## wurtzite-stannite CZSiS, (001) plane strained biaxially by -2.4%
DFT (PBEsol) results
elastic strain energy: 11.39 meV/atom
average of the two in-plane principal stresses (tension taken as positive): -4.253 GPa

## CaMnBi2 (space group P4/nmm), -3% biaxial strain in the (110) plane
PET-OMat-S (machine-learned potential) results
elastic strain energy: 11.70 meV/atom
average of the two in-plane principal stresses (tension taken as positive): -2.404 GPa

## β-trigermanium tetranitride, (0001) plane strained biaxially by +3%
DFT (PBE) results
elastic strain energy: 26.64 meV/atom
average of the two in-plane principal stresses (tension taken as positive): 10.71 GPa

## Sb2TaNbS8, sheet, +1% biaxial strain in its plane
PET-OMAD-S (machine-learned potential) results
elastic strain energy: 1.800 meV/atom
average in-plane stress (tensile positive): 0.737 N/m

## zinc-blende gallium mononitride, ε_[111] = +1.5%, uniaxial
DFT (PBE) results
elastic strain energy: 2.702 meV/atom
axial stress under uniaxial loading (tensile positive): 5.016 GPa

## wurtzite gallium monoarsenide, (10-10) plane strained biaxially by +1%
Tersoff (force field) results
elastic strain energy: 1.934 meV/atom
average of the two in-plane principal stresses (tension taken as positive): 1.360 GPa

## B2 HgLi, ε_[110] = -0.75%, uniaxial
PET-OMat-S (machine-learned potential) results
elastic strain energy: 0.189 meV/atom
axial stress under uniaxial loading (tensile positive): -0.442 GPa

## NiPtCo2Si4 (space group Pm), (001) plane strained biaxially by -1.5%
PET-OMat-S (machine-learned potential) results
elastic strain energy: 5.351 meV/atom
average of the two in-plane principal stresses (tension taken as positive): -4.635 GPa

## Cs2Ge2Br3I3 (space group Cm), -3.6% biaxial strain in the (001) plane, other dimensions held
DFT (PBEsol) results
remark: doubtful
elastic strain energy: 15.02 meV/atom

## Co7Fe (space group P-6m2), (0001) plane strained biaxially by +0.8%
MEAM (force field) results
elastic strain energy: 1.669 meV/atom
average of the two in-plane principal stresses (tension taken as positive): 2.943 GPa

## SnGe5 (space group Imm2), (100) plane strained biaxially by +0.8%
MACE-MPA-0 (machine-learned potential) results
elastic strain energy: 1.200 meV/atom
average of the two in-plane principal stresses (tension taken as positive): 0.948 GPa

## Cd4Zn2SSe5 (space group P3m1), -0.5% biaxial strain in the (0001) plane
MACE-MPA-0 (machine-learned potential) results
elastic strain energy: 0.359 meV/atom
average of the two in-plane principal stresses (tension taken as positive): -0.425 GPa